Crystal & Symmetry & Case & Functional & Result \\
\hline
KGe3As3 & Pnma & - & HSE06 & calculated band gap 1.16 eV \\
La6Ir2O & P21/c & - & r2SCAN & formation energy -1.13 eV per atom \\
ordered InSe0.25S0.75 & Pmn21 & - & HSE06 & calculated band gap 1.49 eV \\
K2GeSe3 & P-1 & - & HSE06 & calculated band gap 2.70 eV \\
Sm3TiSb5 & P63/mcm & (11-20) facet & r2SCAN & work function 3.66 eV \\
Hf2GaN & P63/mmc & - & r2SCAN+rVV10 & formation energy -1.27 eV per atom \\
LaBiSb & Cmce & - & r2SCAN+rVV10 & net magnetic moment 0.00 μB per atom \\
1T-titanium(IV) selenide & - & - & r2SCAN & root-mean-square Fermi velocity 3.83 10⁵ m/s; plasma frequency along a 2.33 eV; plasma frequency along b 2.33 eV; plasma frequency along c 1.13 eV; mean plasma frequency within the layers in r2SCAN 2.33 eV \\